Calculated properties

Bi2SbAsSe3Te3 in Pm
functional: HSEsol
remark: doubtful: it includes the strain energy of another functional's geometry
energy of mixing from Bi2Sb2Se3Te3 and Bi2As2Se3Te3 in the Pm structure: -8.161 meV/atom